First-principles data

With DFT (r2SCAN), we obtain for the P–vacancy pair (V_Ge–P_Ge) in Ge (at the measured lattice, charge -3, atom: Ge with 1 P at 2.38 Å and 3 Ge at 2.45 to 2.48 Å, 2.4 Å from the defect) a ground-state partial charge on germanium from Bader analysis of 0.15 e and a Ge Bader charge variation ΔQ with respect to the perfect lattice of 0.15 e.